Simulation summary

DFT (r2SCAN) predicts that a free-standing 1.25 nm diameter [0001] nanowire of Pd2Al3 (P-3m1) (40 atoms per repeat, as Al24Pd16, 300 K, current along the wire, by projection on atomic spheres) has a ballistic conductance fraction at undercoordinated sites of 62.0 %. DFT (r2SCAN) predicts that an unsupported (100) film with a thickness of 2.23 nm, made of TaC (tantalum(IV) carbide) (Fm3̄m) (decomposed using atomic-sphere projections, conduction along [011] at 300 K, film of 10 atomic planes) has a proportion of the total ballistic conductance G_bal on the Ta and C atoms of plane 1 from the top of 9.7 %, a proportion of the total ballistic conductance G_bal on the Ta and C atoms of plane 2 from the top of 11.3 %, a proportion of the total ballistic conductance G_bal on the Ta and C atoms of plane 3 from the top of 9.8 %, a proportion of the total ballistic conductance G_bal on the Ta and C atoms of plane 4 from the top of 9.3 % and a proportion of the total ballistic conductance G_bal on the Ta and C atoms of plane 5 from the top of 9.9 %. DFT (r2SCAN) predicts that a free-standing 0.87 nm thick (0001) film of TaSi2 (P6222) (4 atomic layers, 300 K, current along [11-20], by projection on atomic spheres) has a proportion of the total ballistic conductance G_bal on the Ta and Si atoms of plane 1 from the top of 35.1 %, a proportion of the total ballistic conductance G_bal on the Ta and Si atoms of plane 2 from the top of 16.3 %, a proportion of the total ballistic conductance G_bal on the Ta and Si atoms of plane 3 from the top of 14.5 % and a proportion of the total ballistic conductance G_bal on the Ta and Si atoms of plane 4 from the top of 34.1 %. DFT (r2SCAN) predicts that a freestanding [110]-oriented nanowire, 1.54 nm in diameter, of Nb (columbium) (Im3̄m) (periodic cell of 48 atoms, current parallel to the wire at 300 K, weighted by atomic-sphere projections) (remark: magnetic here, unlike the bulk, perhaps spuriously; functionals differ widely on its moments; its moments gain little, and may vanish with more k-points) has a ballistic conductance fraction at undercoordinated sites of 59.0 %.